| Crystal | Space group | Theory | Magnetic moment [μB per atom] |
|---|---|---|---|
| cubic Al2CuTa3C | Fd-3m, no. 227 | r2SCAN | 0.00 |
| TlBa2PbTi2Nb2O12 | P-4m2 | r2SCAN | 0.00 |